Simulation summary

Crystal & Symmetry & Case & Functional & Remark & Result & measured \\
\hline
Ge(001) surface & - & slab thickness 13.0 Å, H-passivated & GGA-PBE & - & surface energy relative to the bulk and H2 molecules 0.609 J/m² & - \\
purple plague (Al2Au) & Fm-3m & - & GGA-PBEsol & - & density of states within about 0.4 eV of the Fermi level 0.296 states/eV per atom & - \\
W$_{3}$Ru$_{3}$Al$_{2}$Si & P$\bar{6}$, no. 174 & - & GGA-PBE & - & density 11.64 g/cm³; mean distance to the nearest neighbour 2.469 Å; lattice constant a 6.183 Å; lattice constant c 4.038 Å; mean distance from Si to its 3 nearest neighbours 2.313 Å; mean distance from Al to its 3 nearest neighbours 2.467 Å & - \\
InGaMgO$_{4}$ & R3m, no. 160 & $\mathrm{Sn_{In}}$ center, site fraction 1/4 & r2SCAN meta-GGA & - & substitution energy 1.4 eV & - \\
wurtzite InSb(11$\bar{2}$0) surface & - & 4.7-Å-thick slab & GGA-PBE & - & computed band gap 1.4 eV & bulk InSb (sphalerite, F-43m): band gap = 0.18 eV (at Γ) \\
MgIn$_{3}$(100) surface & I4/mmm, no. 139 & 11.5-Å-thick slab & PBE+D3(BJ) & - & work function 3.9 eV & - \\
Ge$_{2}$SeS$_{3}$ & P1, no. 1 & - & HSE06 hybrid DFT & doubtful: it includes the strain energy of another functional's geometry & energy of mixing from GeSe2 and GeS2 in the Fdd2 structure 8.013 meV/atom & - \\
GaAl$_{2}$As$_{3}$ & P3m1, no. 156 & $\mathrm{Sb_{As}}$ center (next to 1 Al and 3 Ga), site fraction 1/12 & r2SCAN meta-GGA & - & lattice constant a 4.042 Å; lattice constant c 9.884 Å; mean distance from the doped site to its 4 nearest neighbours 2.590 Å; change in volume per atom 2.098 % & - \\
Cu3Au-type Ni$_{3}$Pt & - & - & r2SCAN meta-GGA & - & net moment 0.7 μB per atom & saturation moment per atom = 0.415 μB (Cu3Au type, 0 K, ordered state) \\
InGaP$_{2}$ & Pm, no. 6 & - & GGA-PBEsol & - & lattice constant a 6.934 Å; lattice constant b 3.997 Å; lattice constant c 9.817 Å & - \\
RuCoNi(11$\bar{2}$0) surface & P3m1, no. 156 & 6.5-Å-thick slab & GGA-PBE & - & mean distance to the nearest neighbour 2.425 Å; distance between the film's outermost nuclei 5.034 Å; shortest distance between two atoms 2.384 Å & - \\
MnSe & - & (001) film, roughly 8 Å in thickness, outermost Mn sites occupied by Fe & GGA-PBEsol & - & computed band gap 0.0 eV & - \\